DFT results

At the HSE06 on r²SCAN geometries level, an O atom (bonded to 2 In, 1 Ga and 1 Zn at 1.84 to 2.29 Å) in am-InGaZnO4 (defect-free, melt-quenched sample 3) (remark: such values missed their lab check; a learned potential made the glass) shows a ¹⁷O quadrupole coupling C_Q (eQV_zz/h) of -1.63 MHz. According to HSE06 on r²SCAN geometries, an O atom (bonded to 2 In and 2 Zn; 3.48 Å from the defect) at an O vacancy holding one H (charge +1; as H on metal; the missing O was bonded to 3 In; nearest metals In at 2.0 Å, In at 2.5 Å, Zn at 2.8 Å, In at 2.9 Å and In at 3.3 Å) in amorphous indium gallium zinc oxide with an atomic ratio of In:Ga:Zn = 4:2:3 (remark: such values missed their lab check; a learned potential made the glass) has a ¹⁷O quadrupole coupling C_Q (eQV_zz/h) of 2.24 MHz. At the LAK on r²SCAN geometries level, an O atom (bonded to 1 In, 1 Ga and 1 Zn; 3.72 Å from the defect) at an O vacancy (charge +2; the missing O was bonded to 1 In, 1 Ga and 2 Zn; nearest metals In at 2.3 Å, Zn at 2.4 Å, Zn at 2.5 Å, Ga at 3.1 Å and Zn at 3.2 Å) in amorphous In-Ga-Zn oxide (In:Ga:Zn = 4:1:1) (remark: such values missed their lab check; a learned potential made the glass; includes a lasting rearrangement of the glass) shows a ¹⁷O quadrupole coupling C_Q (eQV_zz/h) of 5.01 MHz. At the DFT (r2SCAN) level, an O atom (neighbours In at 2.07 Å (which has 5 O), In at 2.12 Å (6 O), In at 2.23 Å (5 O), In at 2.28 Å (5 O); 2.43 Å from the defect) at an O vacancy (charge +2; the missing O was bonded to 3 In; nearest metals In at 2.1 Å, In at 2.4 Å, In at 2.5 Å, Ga at 3.1 Å and Zn at 3.5 Å) in amorphous In-Ga-Zn oxide (In:Ga:Zn = 5:1:3) (remark: such values missed their lab check; a learned potential made the glass; the sign means little, as η is near 1) shows a ¹⁷O quadrupole coupling C_Q (eQV_zz/h) of 1.64 MHz and a quadrupolar asymmetry of 0.85. At the DFT (r2SCAN) level, an O atom (bonded to 2 In, 1 Ga and 1 Zn; 2.70 Å from the defect) at an O vacancy holding two H (charge +2; as one H on metal and a hydroxyl; the missing O was bonded to 2 In and 1 Zn; nearest metals In at 1.9 Å, Zn at 2.3 Å, In at 2.6 Å, Ga at 2.9 Å and Ga at 3.3 Å) in amorphous indium gallium zinc oxide with an atomic ratio of In:Ga:Zn = 3:2:1 (remark: such values missed their lab check; a learned potential made the glass) shows a ¹⁷O quadrupole coupling C_Q (eQV_zz/h) of -3.64 MHz and a quadrupolar asymmetry of 0.82. At the DFT (r2SCAN) level, an O atom (bonded to 1 Ga and 2 Zn; 3.59 Å from the defect) at an O vacancy holding one H (charge +1; as H on metal; the missing O was bonded to 1 In and 3 Zn; nearest metals Zn at 1.7 Å, Zn at 1.9 Å, In at 2.2 Å, Zn at 2.5 Å and Ga at 3.6 Å) in amorphous In-Ga-Zn oxide (In:Ga:Zn = 1:1:4) (remark: such values missed their lab check; a learned potential made the glass; the sign means little, as η is near 1) shows a ¹⁷O quadrupole coupling C_Q (eQV_zz/h) of -4.71 MHz and a quadrupolar asymmetry of 1. At the LAK on r²SCAN geometries level, an O atom (bonded to 3 In and 1 Zn; 2.93 Å from the defect) at interstitial H (charge -1; as H on metal; nearest metals Zn at 1.7 Å, Zn at 1.9 Å, In at 2.2 Å, Zn at 2.7 Å and Ga at 3.5 Å) in amorphous indium gallium zinc oxide with an atomic ratio of In:Ga:Zn = 1:1:2 (remark: such values missed their lab check; a learned potential made the glass; usually not the lowest form at this charge) shows a ¹⁷O quadrupole coupling C_Q (eQV_zz/h) of 3.29 MHz. According to DFT (r2SCAN), an O atom (neighbours Ga at 1.84 Å (which has 5 O), Zn at 1.91 Å (4 O), In at 2.13 Å (5 O); 2.62 Å from the defect) at interstitial H (charge -1; as H on metal; nearest metals Zn at 1.8 Å, In at 1.9 Å, Zn at 2.4 Å, In at 3.3 Å and Zn at 3.4 Å) in amorphous indium gallium zinc oxide with an atomic ratio of In:Ga:Zn = 2:1:2 (remark: such values missed their lab check; a learned potential made the glass; usually not the lowest form at this charge) has a ¹⁷O quadrupole coupling C_Q (eQV_zz/h) of 4.08 MHz and a quadrupolar asymmetry of 0.77. According to DFT (r2SCAN), an O atom (bonded to 3 Ga; 3.88 Å from the defect) (the higher in coupling of 2 such) at interstitial H (charge +1; as a hydroxyl; nearest metals In at 2.4 Å, Ga at 2.5 Å, Ga at 2.6 Å, Ga at 2.8 Å and Ga at 3.0 Å) in amorphous indium gallium zinc oxide with an atomic ratio of In:Ga:Zn = 1:4:1 (remark: such values missed their lab check; a learned potential made the glass) has a ¹⁷O quadrupole coupling C_Q (eQV_zz/h) of 5.02 MHz and a quadrupolar asymmetry of 0.32. At the DFT (r2SCAN) level, an O atom (bonded to 1 In and 2 Ga at 1.83 to 2.28 Å) in amorphous In-Ga mixed oxide with a molar In-to-Ga ratio of 1:2 (defect-free, melt-quenched sample 2) (remark: such values missed their lab check; a learned potential made the glass) shows a ¹⁷O quadrupole coupling C_Q (eQV_zz/h) of -5.28 MHz and a quadrupolar asymmetry of 0.82. According to HSE06 on r²SCAN geometries, an O atom (bonded to 1 In and 2 Ga; 3.28 Å from the defect) at interstitial H (charge +1; as a hydroxyl; nearest metals In at 2.6 Å, In at 2.7 Å, In at 2.7 Å, Zn at 2.9 Å and Ga at 3.0 Å) in amorphous indium gallium zinc oxide with an atomic ratio of In:Ga:Zn = 3:1:2 (remark: such values missed their lab check; a learned potential made the glass; the structure isn't a minimum in HSE06) has a ¹⁷O quadrupole coupling C_Q (eQV_zz/h) of 5.63 MHz. At the LAK on r²SCAN geometries level, an O atom (bonded to 2 In and 1 Ga; 2.86 Å from the defect) at an O vacancy (charge +2; the missing O was bonded to 1 In, 1 Ga and 1 Zn; nearest metals Zn at 2.1 Å, Ga at 2.7 Å, In at 2.9 Å, Zn at 3.4 Å and Ga at 3.5 Å) in amorphous In-Ga-Zn oxide (In:Ga:Zn = 1:2:1) (remark: such values missed their lab check; a learned potential made the glass; includes a lasting rearrangement of the glass) shows a ¹⁷O quadrupole coupling C_Q (eQV_zz/h) of 4.92 MHz. According to LAK on r²SCAN geometries, an O atom (bonded to 3 Ga; 3.61 Å from the defect) at an O vacancy holding one H (charge -1; as H on metal; the missing O was bonded to 3 Ga; nearest metals Ga at 1.1 Å, Ga at 1.6 Å, Ga at 2.5 Å, Ga at 3.1 Å and Ga at 3.4 Å) in am-Ga2O3 (remark: such values missed their lab check; a learned potential made the glass; metals trap two of the electrons, and in HSE06 such forms are almost never as stable as charge +1) has a ¹⁷O quadrupole coupling C_Q (eQV_zz/h) of 4.58 MHz. At the DFT (r2SCAN) level, an O atom (bonded to 4 In; 3.45 Å from the defect) at interstitial H (charge -1; as a hydroxyl; nearest metals In at 2.6 Å, In at 2.7 Å, In at 2.7 Å, In at 2.8 Å and In at 2.9 Å) in am-In2O3 (remark: such values missed their lab check; a learned potential made the glass; it may ionize in a larger cell; metals trap two of the electrons, and in HSE06 such forms are almost never as stable as charge +1) shows a ¹⁷O quadrupole coupling C_Q (eQV_zz/h) of 2.36 MHz and a quadrupolar asymmetry of 0.87. According to LAK on r²SCAN geometries, an O atom (bonded to 2 In and 1 Zn; 3.31 Å from the defect) at an O vacancy holding two H (charge 0; as two H on metals; the missing O was bonded to 1 In, 1 Ga and 2 Zn; nearest metals In at 1.9 Å, Ga at 2.0 Å, Zn at 2.1 Å, Zn at 2.2 Å and Zn at 3.6 Å) in amorphous In-Ga-Zn oxide (In:Ga:Zn = 2:1:1) (remark: such values missed their lab check; a learned potential made the glass) has a ¹⁷O quadrupole coupling C_Q (eQV_zz/h) of 4.06 MHz. According to HSE06 on r²SCAN geometries, an O atom (bonded to 4 In; 3.15 Å from the defect) at an O vacancy (charge +2; the missing O was bonded to 4 In and 1 Ga; nearest metals Ga at 2.2 Å, In at 2.2 Å, In at 2.4 Å, In at 2.5 Å and In at 2.6 Å) in amorphous In-Ga mixed oxide with a molar In-to-Ga ratio of 3:1 (remark: such values missed their lab check; a learned potential made the glass; includes a lasting rearrangement of the glass) has a ¹⁷O quadrupole coupling C_Q (eQV_zz/h) of 2.10 MHz. According to LAK on r²SCAN geometries, an O atom (bonded to 1 Ga and 2 Zn; 2.01 Å from the defect) at interstitial H (charge -1; as a hydroxyl; nearest metals Zn at 2.5 Å, Zn at 2.6 Å, Zn at 2.7 Å, Ga at 2.8 Å and Ga at 2.8 Å) in amorphous indium gallium zinc oxide with an atomic ratio of In:Ga:Zn = 1:3:6 (remark: such values missed their lab check; a learned potential made the glass; metals trap two of the electrons, and in HSE06 such forms are almost never as stable as charge +1) has a ¹⁷O quadrupole coupling C_Q (eQV_zz/h) of 4.72 MHz. According to DFT (r2SCAN), an O atom (bonded to 3 In and 1 Zn at 2.08 to 2.26 Å) in amorphous In-Zn mixed oxide with a molar In-to-Zn ratio of 5:1 (defect-free, melt-quenched sample 2) (remark: such values missed their lab check; a learned potential made the glass; the sign means little, as η is near 1) has a ¹⁷O quadrupole coupling C_Q (eQV_zz/h) of 2.05 MHz and a quadrupolar asymmetry of 0.92.